Crystal  Method  Remark  Log10 of the forward rate constant in s⁻¹ (200 °C)  Log10 of the forward rate constant in s⁻¹ (300 °C)  Log10 of the forward rate constant in s⁻¹ (400 °C)  Log10 of the backward rate constant in s⁻¹ (300 °C, per site at unit coverages)
elementary step *SiIN(C(CH3)(NCH3))(CH3) → *SiN(C(CH3)(NCH3))(CH3) + *I over CoSi2(111) (Si-terminated)  harmonic transition-state theory on RPBE//rev-vdW-DF2  -  5.5  6.8  7.7  0.3
the reaction Mo(N(CH3)2)2* → Mo(N(CH3)2)* + N(CH3)2* on Mo/N-terminated β-Mo2N(001)  harmonic transition-state theory on r²SCAN+rVV10//rev-vdW-DF2  the same calculation in rev-vdW-DF2 missed its lab check on barriers; the saddle has no imaginary mode on a rigid slab; an earlier saddle may be higher  1.5  3.5  4.9  11.9